DFT results

Crystal; Space group; Case; Functional; Remark; Result
tetragonal Ga3CuIr4La2; P-4m2, tetragonal; neutral gallium antisite on the iridium site (Ga(Ir)) (site 1 of 3), supercell size: 30 atoms; r²SCAN; -; DOS within ~0.4 eV of EF 0.449 states/eV per atom
tetragonal Fe2Sr2OSe2F2; I4/mmm, tetragonal; neutral iron interstitial (Fe(i)), supercell size: 36 atoms; GGA-PBEsol; doubtful: the cell isn't fully relaxed; "DOS within ~0.4 eV of EF 0.494 states/eV per atom; spin polarization around the Fermi energy -10.44 %; net spin magnetisation per cell 26.96 μB; largest local magnetic moment (spin contribution) 3.184 μB"
orthorhombic Zr5Ge2Sb; Fmmm, orthorhombic; -; BEEF-vdW; -; DOS within ~0.4 eV of EF 0.900 states/eV per atom
rhombohedral Ga8ZnNi6; R-3, rhombohedral; -; N12; -; DOS within ~0.4 eV of EF 0.336 states/eV per atom
tetragonal SnRh2BaAs; I4mm, tetragonal; antimony substitutional on arsenic (Sb(As)), site fraction 1/5; HSE; -; DOS within ~0.4 eV of EF 0.366 states/eV per atom
monoclinic W2Ta5Ti5; C2/m, monoclinic; neutral titanium antisite on the tantalum site (Ti(Ta)) (site 1 of 3), supercell size: 36 atoms; r²SCAN+SOC; -; DOS within ~0.4 eV of EF 1.296 states/eV per atom
Ti3In2Se6; C2/m; W substituting for Ti (site 2 of 2), 1 in 9; GGA-PBEsol; -; DOS within ~0.4 eV of EF 0.461 states/eV per atom
rhombohedral Nb4Ba5LiO15; R-3m, rhombohedral; neutral missing oxygen atom (v(O)) (site 3 of 3), supercell size: 25 atoms; GGA-PBEsol; -; DOS within ~0.4 eV of EF 0.246 states/eV per atom